PET-OMat-S (machine-learned potential) predicts that Cd2Hg2ZnS5 in R3m, no. 160 has an E_form of -0.45 eV/atom.
PET-OMat-S (machine-learned potential) predicts that SrZn2PtGe in I4mm has an E_form of -0.56 eV/atom.